First-principles data

Compound; System; Functional; Remark; Adsorption energy ΔE_ads (exothermic negative) [eV]
H2 adsorbed on Ru(0001) precovered with 9.8 CO per nm²; 1.02 nm² cell; rev-vdW-DF2; this method missed its lab check on clean surfaces; -0.40